{"formula": "ZnCuO₂", "sg": "P3m1", "case": "+2% axial strain in the [11̄00] direction", "xc": "LDA", "average volume per atom [Å^3/atom]": 11}